DFT results

## (101)-oriented α-cristobalite SiO2 with a single-silanol surface concentration of 4.9 × 10¹⁴ cm⁻², C atom (in C2H4O; bonded to 3 H and C) of reacted MeCHO (turned into C2H5O2 (with OH from the slab, on Si)), adsorption density 0.61 nm⁻²
r²SCAN on r²SCAN+rVV10 geometries results
remark: other products may be lower
Bader charge on C in the ground state: 0.01 e
Bader charge on core-ionised C, counting the hole's positive charge: -1.10 e
screening electrons gained by the adsorbate with the core hole (Bader count, which overstates charge transfer): 0.15

## bare, distorted (100) surface of cubic TaN, C atom (in C4F6; bonded to 2 F and 2 C; one of 2 alike) of reacted octafluorocyclobutane (split into C4F6 (on Ta) and 2 × F (on Ta)), adsorption density 0.65 nm⁻²
r²SCAN on r²SCAN+rVV10 geometries results
remark: the thin slab distorts; the surface is metastable, as it has a lower form; other products may be lower
Bader charge on C in the ground state: 1.22 e
Bader charge on core-ionised C, counting the hole's positive charge: 0.15 e
screening electrons gained by the adsorbate with the core hole (Bader count, which overstates charge transfer): 0.87

## gaseous bis(dimethylamino)dimethylsilane (SiMe2(NMe2)2), C atom (bonded to 3 H and Si; one of 2 alike), isolated molecule
r²SCAN on r²SCAN+rVV10 geometries results
Bader charge on C in the ground state: -0.73 e
Bader charge on core-ionised C, counting the hole's positive charge: -1.38 e

## amorphous Al2O3 with 7.2 OH per nm², C atom (bonded to H, 2 C and Ru; one of 5 alike) of intact adsorbed RuCpEt(CO)2, coverage 0.90 per nm²
r²SCAN on r²SCAN+rVV10 geometries results
remark: one small patch, and a learned potential made the glass; the surface is metastable, as it has a lower form
Bader charge on C in the ground state: -0.12 e
Bader charge on core-ionised C, counting the hole's positive charge: -1.22 e
screening electrons gained by the adsorbate with the core hole (Bader count, which overstates charge transfer): 0.06
spread of initial-state C 1s binding-energy shifts over like sites (maximum minus minimum): 0.39 eV

## pristine RuAl(110), C atom (in C4H10AlO; bonded to 3 H and C; one of 2 alike) of reacted AlMe2(OiPr) (split into C4H10AlO (on Al and Ru) and CH3 (on Ru)), adsorption density 1.00 nm⁻²
r²SCAN on r²SCAN+rVV10 geometries results
remark: other products may be lower
Bader charge on C in the ground state: 0.04 e
Bader charge on core-ionised C, counting the hole's positive charge: -1.12 e
screening electrons gained by the adsorbate with the core hole (Bader count, which overstates charge transfer): 0.47

## bare Ru(0001), C atom (bonded to 3 H and C; one of 3 alike) of intact adsorbed tBuCOOH, coverage 0.99 per nm²
r²SCAN on r²SCAN+rVV10 geometries results
remark: the hole is probably overscreened in this small cell; a charge-transfer final state, so the main line may lie higher
Bader charge on core-ionised C, counting the hole's positive charge: -1.14 e
screening electrons gained by the adsorbate with the core hole (Bader count, which overstates charge transfer): 0.51

## AlN (aluminium nitride), complex formed by C at the N position and Si at the Al position, charge 0, atom: C with 1 Si at 1.78 Å and 3 Al at 1.93 to 1.95 Å, part of the defect
r2SCAN meta-GGA results
ground-state Bader charge of C: -2.90 e

## Si(100)-(2×1) with one OH and one H coadsorbed on each dimer in a non-alternating arrangement along the row, C atom (in C3H6O2; bonded to 2 H and 2 C) of reacted EtCOOH (inserted into a surface Si-Si bond), adsorption density 0.85 nm⁻²
r²SCAN on r²SCAN+rVV10 geometries results
remark: other products may be lower
Bader charge on C in the ground state: 0.04 e
Bader charge on core-ionised C, counting the hole's positive charge: -1.05 e
screening electrons gained by the adsorbate with the core hole (Bader count, which overstates charge transfer): 0.23

## bare C54-TiSi2(001), C atom (bonded to H and 2 C; one of 4 alike) of intact adsorbed benzotriazole, coverage 0.64 per nm²
r²SCAN on r²SCAN+rVV10 geometries results
remark: the thin slab distorts; the surface is metastable, as it has a lower form
Bader charge on C in the ground state: 0.03 e
Bader charge on core-ionised C, counting the hole's positive charge: -1.26 e
screening electrons gained by the adsorbate with the core hole (Bader count, which overstates charge transfer): 0.70
spread of initial-state C 1s binding-energy shifts over like sites (maximum minus minimum): 0.22 eV

## O(2×1)/Mo(110) with threefold-hollow adsorption at θ_O = 0.5, C atom (bonded to H, 2 C and Zr; one of 5 alike) of intact adsorbed ZrCp(NMe2)3, adsorption density 0.89 nm⁻²
r²SCAN on r²SCAN+rVV10 geometries results
remark: at best metastable, as a reacted form is lower
Bader charge on C in the ground state: -0.19 e
spread of initial-state C 1s binding-energy shifts over like sites (maximum minus minimum): 0.06 eV

## hydroxyl-covered monoclinic HfO2(001) with a bridging OH density of 7.6 × 10¹⁴ cm⁻², C atom (in C6H16HfN2; bonded to 3 H and C; one of 2 alike) of the adsorbed product of the step O-H* + O-Hf(NEtMe)3* → (O)2Hf(NEtMe)2* + HNEtMe (earlier: Hf(NEtMe)4 binds at O-H and loses NEtMe as HNEtMe), adsorption density 0.95 nm⁻²
r²SCAN on r²SCAN+rVV10 geometries results
remark: the product may have lower forms
Bader charge on C in the ground state: -0.02 e
Bader charge on core-ionised C, counting the hole's positive charge: -1.07 e
screening electrons gained by the adsorbate with the core hole (Bader count, which overstates charge transfer): 0.13
spread of initial-state C 1s binding-energy shifts over like sites (maximum minus minimum): 0.33 eV

## hydroxylated wurtzite ZnO(0001), with 5.6 bridging OH per nm², C atom (in C2F3O2; bonded to 2 O and C) of the adsorbed product of the step OH* + CF3COOH → O2CCF3* + H2O, coverage 0.92 per nm²
r²SCAN on r²SCAN+rVV10 geometries results
remark: the slab has an unscreened polarization field; the product may have lower forms; less sure, as electrons probably drifted into a level that the hole pulls down
Bader charge on core-ionised C, counting the hole's positive charge: 0.56 e
screening electrons gained by the adsorbate with the core hole (Bader count, which overstates charge transfer): 0.44

## β-Ga2O3 [C2/m], C on O's site next to Ge on Ga's site, charge -1, on the O site with 4 Ga at 1.87 to 2.07 Å and the Ga site with 4 O at 1.84 to 1.87 Å, atom: C with 1 Ge at 1.82 Å and 3 Ga at 1.95 to 1.98 Å, part of the defect
r2SCAN meta-GGA results
ground-state Bader charge of C: -1.53 e

## clean Cu(111), C atom (in CH3; bonded to 3 H, and to 3 Cu of the surface) of reacted ZnMe2 (split into CH3Zn (on Cu) and CH3 (on Cu)), adsorption density 1.14 nm⁻²
r²SCAN on r²SCAN+rVV10 geometries results
remark: other products may be lower
Bader charge on C in the ground state: -0.39 e
Bader charge on core-ionised C, counting the hole's positive charge: -1.22 e
screening electrons gained by the adsorbate with the core hole (Bader count, which overstates charge transfer): 0.65

## pristine TiN(100), C atom (bonded to O and Ru, and to Ti of the surface) of intact adsorbed tricarbonyl(1,3-cyclohexadiene)ruthenium, adsorption density 0.86 nm⁻²
r²SCAN on r²SCAN+rVV10 geometries results
Bader charge on C in the ground state: 0.52 e
Bader charge on core-ionised C, counting the hole's positive charge: -0.18 e
screening electrons gained by the adsorbate with the core hole (Bader count, which overstates charge transfer): 1.08

## bixbyite In2O3 [Ia-3], C on O's site next to Ga on In's site, charge +2, on the In site with 6 O at 2.13 to 2.23 Å, atom: C with 2 O at 1.28 Å and 1 Ga at 1.90 Å, part of the defect
r2SCAN meta-GGA results
ground-state Bader charge of C: 1.27 e